First-principles data

* CuZn2GaTe4 (space group I-42m), wavelength: 450, thickness: 1000, diameter: 30, bias: 2, gap: HSE06, bands: semilocal: AMSET (on r2SCAN's bands) electron mobility (μe) in the PD 668.9 cm²/(V s), mobility μp of holes in the photodiode material 118.0 cm²/(V s)
* CaPdIn5 (space group P4/mmm): PBEsol K0 59 GPa
* GdMnAl4 (space group Cmcm), (010) surface: r2SCAN work function Φ 4.03 eV
* Mg4Ta6O19 (space group I23): r2SCAN+rVV10 computed energy band gap 3.47 eV